Compound, Symmetry, Method, Calculated energy band gap [eV]
LaPdP, F-43m, HSE06, 1.10
B19 IrW, Pmma, HSE12+SOC, 0.00